With HSE06 ΔSCF on r2SCAN geometries, we obtain for a Ga atom (with a share of the trapped electrons; neighbours O at 1.80, 1.92 and 2.10 Å; nearest metal Ga at 2.45 Å; 1.82 Å from the defect) at an O vacancy holding one H (charge -1; as H on metal; the missing O was bonded to 1 In and 2 Ga; nearest metals Ga at 1.3 Å, Ga at 1.8 Å, In at 2.4 Å, Ga at 3.1 Å and Ga at 3.6 Å) in amorphous indium gallium oxide with an atomic In:Ga ratio of 1:5 (remark: not checked against measurements; a learned potential made the glass; the structure isn't a minimum in HSE06; it may ionize in a larger cell; metals trap two of the electrons, and in HSE06 such forms are almost never as stable as charge +1; without the cell's charged background, about 0.2 eV higher per unit of positive charge) a Ga 2p core-level binding energy shift relative to the Ga average in the defect-free film of -1.60 eV.
With r²SCAN, we obtain for a complex of the oxygen interstitial and the hydrogen interstitial (O_i–H_i) in 4H-silicon carbide (total magnetic moment 1 μB for q = 0 and 0 μB for q = -1, metastable configuration at q = 0) (remark: one charge is never the lowest (negative U); from an extrapolated curve; such values missed their lab check) a Franck–Condon shift d_FC in charge state 0, from the geometry of charge state -1 of 0.38 eV and a Huang–Rhys factor on the q = 0 potential energy surface, starting from the q = -1 structure of 5.0.
Calculations on an O atom (bonded to 4 In; to 3 In without the defect; 3.70 Å from the defect) at interstitial H (charge -1; as H on metal; nearest metals In at 1.8 Å, In at 2.1 Å, In at 2.3 Å, In at 2.8 Å and In at 3.5 Å) in amorphous indium gallium oxide with an atomic In:Ga ratio of 3:1 with HSE06 on r2SCAN geometries (remark: such values missed their lab check; a learned potential made the glass; usually not the lowest form at this charge) yield a nuclear quadrupole coupling constant C_Q of ¹⁷O of -2.86 MHz.
With r2SCAN+rVV10, we obtain for the reaction CCTBA → CO* + C11H10Co2O5* (dissociative adsorption) on uncovered monoclinic HfO2(-111) (surface supercell of 1.31 nm²) (remark: this method missed its lab check on barriers; a higher saddle may lie on the way; a lower path may exist) a transition-state energy relative to the separated reactants of 1.13 eV and a backward reaction barrier of 1.26 eV.
With r2SCAN on r2SCAN+rVV10 geometries, we obtain for a surface Mo atom (bonded to 10 Mo, and to C of the adsorbate; 0.1 Å above the adsorbate-free surface's top heavy atom) beside intact adsorbed CF2 on pristine Mo(110) (at a coverage of 0.89/nm²) (remark: at best metastable, as a reacted form is lower) a ground-state partial charge on Mo from Bader analysis of 0.28 e and a Bader charge of Mo with the core hole (hole charge included) of -0.19 e.
With HSE06, we obtain for a complex of a magnesium substitutional on silicon and a hafnium substitutional on silicon (MgSi–HfSi) in β-silicon nitride (space group #176) (charge-state-specific ground-state geometry) (remark: the supercell may bias an open shell's anisotropy; not checked against measurements) a lowest of the three principal elastic dipole components, charge -1, Fermi level pinned to the VBM (positive = lattice dilation) of 17.4 eV, an intermediate principal value of the elastic dipole tensor (positive = expansive) for charge state -1, Fermi level at the VBM of 37.7 eV and a highest elastic dipole principal value for the defect with charge -1, Fermi level at the top of the valence band (expansion positive) of 40.2 eV.
Calculations on S at the asymmetric 35.4° grain boundary (1 -4 1)/(-11 -4 5) (Σ27) in L12 Al3Sc (lowest configuration found in the search, areal density 1.88 solute atoms/nm²) with RPBE (remark: not checked against measurements; the solute changed the boundary's structure; counted from an added atom in the bulk, though it's lower there on a host's site; a lower structure may exist) yield a segregation energy from an interstitial site in bulk Al3Sc (negative if bound) (mean per solute atom) of -3.41 eV.
With r2SCAN+rVV10, we obtain for the band of the C-H stretch of CH bonded to two C and Co (5 modes per cell) at the reacting site after the step CoCp(CO)2 → Co(C5H5)(CO)* + CO* on bare Ru(0001) surface (simulation cell of 1.0 nm²) (remark: such values missed their lab check in r2SCAN+rVV10; the product may have lower forms) a min. harmonic freq. in the band of 3192 cm⁻¹ and a position of the band's highest-lying mode in the harmonic approximation of 3235 cm⁻¹.
With HSE06 on r2SCAN geometries, we obtain for an O atom (bonded to 1 In and 2 Ga; 2.53 Å from the defect) at an O vacancy holding two H (charge 0; as two H on metals; the missing O was bonded to 1 In, 1 Ga and 2 Zn; nearest metals Zn at 1.9 Å, Zn at 2.0 Å, In at 2.2 Å, Ga at 2.3 Å and Ga at 3.6 Å) in a-In–Ga–Zn–O with cation ratio In:Ga:Zn = 1:4:1 (remark: such values missed their lab check; a learned potential made the glass; includes a lasting rearrangement of the glass) a nuclear quadrupole coupling constant C_Q of ¹⁷O of 5.00 MHz.
With LAK on r2SCAN geometries, we obtain for an O atom (bonded to 3 In at 2.07 to 2.16 Å) in amorphous indium gallium oxide with an atomic In:Ga ratio of 1:1 (no defects, quench #8) (remark: such values missed their lab check; a learned potential made the glass; the sign means little, as η is near 1) a nuclear quadrupole coupling constant C_Q of ¹⁷O of -2.73 MHz.
With r2SCAN+rVV10, we obtain for N2O on rutile SnO2(110) with a fluorinated surface of 4.7 terminal and 4.7 bridging F per nm² (intact molecule, surface coverage 0.78 nm^-2) a surface distortion energy of 0.01 eV, an E(adsorbate in adsorbed geometry) − E(relaxed free adsorbate) of 0.00 eV, an adsorbate-surface interaction energy relative to the deformed fragments of -0.31 eV, a change in nonlocal dispersion energy on adsorption of -0.13 eV, a zero-point energy change upon adsorption (ΔZPE) of 0.02 eV and a highest harmonic vibrational frequency of the adsorbate of 2357 cm⁻¹.
With r2SCAN with a full core hole, we obtain for the mean spectrum of 64 random O atoms in amorphous In-Zn oxide (In:Zn = 2:1) (defect-free, 1 eV broadening, energy scale calibrated to ZnO's measured peak) (remark: such values missed their lab check; a learned potential made the glass) an oxygen K-edge photoabsorption onset (defined by σ reaching 0.25 Mb) of 531.52 eV, an E_centroid (O K-edge XAS, 528–548 eV) of 538.32 eV, a photon energy of the 1st of 2 absorption maxima at the oxygen K edge of 533.4 eV and an O K-edge absorption peak energy (2nd of 2 peaks) of 537.0 eV.
With r²SCAN, we obtain for interstitial Ru in amorphous Y2O3 (charge state +4, ground-state site in each structural model, averaged over models) (remark: a learned potential made the glass) a net atomic charge of Ru from Bader analysis of 1.65 e and a total spin moment M_tot of 2 μB.
With r²SCAN, we obtain for the Cu_Ru + O_i defect complex in ruthenium aluminide (RuAl) (space group #221) (CsCl-type structure, 108-site supercell) a Cu–O separation in the most stable configuration found of 2.31 Å.
With r²SCAN, we obtain for a complex of the hydrogen interstitial and a magnesium substitutional on aluminum (H_i–Mg_Al) in α-alumina (spin state with total moment 2 μB for defect charge +2 and 1 μB for defect charge +1) (remark: it has rearranged away from the named sites; one charge is never the lowest (negative U); one charge would lose its carrier to a band; from an extrapolated curve; such barriers missed their lab check, and real ones can be far lower) a Marcus barrier for hole capture in charge state +1 of 0.26 eV.
Calculations on the electron-induced ion-pair dissociation of gaseous Pt(CO)3 into CO⁺ and Pt(CO)2⁻ with CCSD(T)//ωB97X-D3(BJ) (remark: not checked against measurements) yield a thermodynamic energy threshold E_thr at 0 K of 13.93 eV.